Measurements on PbS (Fm-3m) find an electron affinity of 4.6 eV (300 K). HSE06@PBE predicts that the (11-20) facet of hexagonal lead sulfide (space group P63mc) (8.2 Å thick layer) has an electron affinity of 3.33 eV.